crystal	symmetry	functional	result
RbBe₂InF₈	C2/m	r2SCAN meta-GGA	hole mass (at 3° from [10−1]) 10 m_e; hole mass (along b) 27 m_e; hole mass (at 3° from [101]) 29 m_e
K2NaMnCl6	I4/m	r2SCAN+U+rVV10	hole mass (in the ab plane) 4.3 m_e; hole mass (along c) 1.8 m_e
Pb₂CoTeO₆	P-1	r2SCAN+U	hole mass (at 13° from [01−1]) 2.4 m_e; hole mass (at 9° from [1−1−1]) 3.6 m_e; hole mass (at 12° from a) 4.3 m_e
TaS2Br2	P-1	r2SCAN+rVV10	hole mass (at 3° from c) 1.2 m_e; hole mass (at 25° from [1−10]) 5.0 m_e; hole mass (at 10° from the normal to the ac plane) 11 m_e
AlTi2VO6	P1	r2SCAN+U	hole mass (at 6° from [101]) 5.2 m_e; hole mass (at 7° from the normal to the ac plane) 7.7 m_e; hole mass (at 9° from [10−1]) 36 m_e
YInS₂	R3m	r2SCAN+rVV10	hole mass (in the ab plane) 0.60 m_e; hole mass (along c) 0.19 m_e
C₁₈H₁₄BrNO₂S	P-1	r2SCAN+rVV10	hole mass (at 19° from [110]) 12 m_e; hole mass (at 22° from [1−10]) 46 m_e
Bi3AlO6	Cmc21	r2SCAN meta-GGA	hole mass (along c) 1.9 m_e; hole mass (along b) 2.4 m_e; hole mass (along a) 3.5 m_e
Ra₄NiRe₂O₁₂	R-3m	r2SCAN+U	hole mass (in the ab plane) 2.5 m_e; hole mass (along c) 9.3 m_e
C₁₀H₈ClN₃O₄	P2₁	r2SCAN+rVV10	hole mass (at 7° from the normal to the ab plane) 7.3 m_e; hole mass (at 7° from a) 16 m_e; hole mass (along b) 24 m_e
Lu₆Si₄O₁₇	P2/c	r2SCAN meta-GGA	hole mass (along c) 1.2 m_e
CHF2KO4S2	P21/c	r2SCAN+rVV10	hole mass (at 13° from c) 17 m_e; hole mass (along b) 19 m_e
Ni5V2O8(OH)4	C2/m	r2SCAN+U	hole mass (along b) 2.2 m_e; hole mass (at 2° from the normal to the ab plane) 6.0 m_e; hole mass (at 2° from a) 21 m_e
K₃Ce₂TiSe₆	C2/m	r2SCAN+rVV10	hole mass (along a) 42 m_e; hole mass (along b) 46 m_e
Y₃WO₆(BO₃)	P6₃	r2SCAN meta-GGA	hole mass (in the ab plane) 7.1 m_e; hole mass (along c) 1.7 m_e
CsSnIF₂	Pm	r2SCAN+rVV10	hole mass (at 15° from c) 0.73 m_e; hole mass (along b) 0.93 m_e; hole mass (at 15° from the normal to the bc plane) 4.6 m_e
Er₄(Te₄O₁₀)(SO₄)₄	P-1	r2SCAN meta-GGA	hole mass (at 2° from the normal to the ab plane) 4.2 m_e; hole mass (at 4° from a) 7.1 m_e; hole mass (at 4° from the normal to the ac plane) 16 m_e
Rb₃Ti₂Br₉	Cmc2₁	r2SCAN+U+rVV10	hole mass (along b) 4.0 m_e; hole mass (along a) 11 m_e; hole mass (along c) 19 m_e
CoMoTeO₆	P2₁2₁2	r2SCAN+U+rVV10	hole mass (along b) 2.9 m_e; hole mass (along a) 3.1 m_e; hole mass (along c) 24 m_e
C₁₄H₂₀Cl₂N₂Na₂O₇S₂	C2	r2SCAN+rVV10	hole mass (at 4° from a) 48 m_e
KPdPS₄	P4₂/mnm	r2SCAN+rVV10	hole mass (in the ab plane) 2.7 m_e; hole mass (along c) 18 m_e
Ca2EuBi2	P-3m1	r2SCAN+rVV10	hole mass (in the ab plane) 11 m_e; hole mass (along c) 29 m_e
LiN3	C2/m	r2SCAN meta-GGA	hole mass (along b) 1.1 m_e; hole mass (at 37° from the normal to the bc plane) 1.9 m_e; hole mass (at 37° from c) 14 m_e
KPb₂UBr₈	P2/m	r2SCAN+U	hole mass (at 18° from [101]) 22 m_e
N-Nb₂O₅	-	r2SCAN meta-GGA	hole mass (along b) 3.9 m_e
BeS	P-3m1	r2SCAN+rVV10	hole mass (in the ab plane) 3.0 m_e; hole mass (along c) 0.34 m_e
Sr₃Ir₂O₇	P2/c	r2SCAN meta-GGA	hole mass (along c) 0.61 m_e; hole mass (along b) 0.69 m_e
Rb2Pr2PaSe6	C2/m	r2SCAN+rVV10	hole mass (along a) 37 m_e
Ba₂Sr₃CaTe₆	C2/m	r2SCAN+rVV10	hole mass (at 6° from the normal to the bc plane) 0.65 m_e; hole mass (along b) 0.68 m_e; hole mass (at 6° from c) 0.70 m_e
Na₂LiTaS₄	P-42m	r2SCAN+rVV10	hole mass (in the ab plane) 7.5 m_e; hole mass (along c) 2.0 m_e
SrBiGaO₅	C2/c	r2SCAN meta-GGA	hole mass (at 2° from [10−1]) 2.0 m_e; hole mass (at 3° from [101]) 4.4 m_e; hole mass (along b) 8.9 m_e
C₇H₆N₂S₃	P2₁/c	r2SCAN+rVV10	hole mass (at 16° from the normal to the ab plane) 0.80 m_e; hole mass (along b) 3.1 m_e; hole mass (at 16° from a) 4.8 m_e